Calculated properties

compound; case; method; remark; segregation energy from its most stable site in bulk RuAl (negative if bound) (mean per solute atom) [eV]
O solute at the 52.2° asymmetric Σ75 (3 -4 0)/(2 -11 10) boundary in RuAl (CsCl structure); lowest-energy structure located, 1.5 solutes per nm²; RPBE; not checked against measurements; -1.84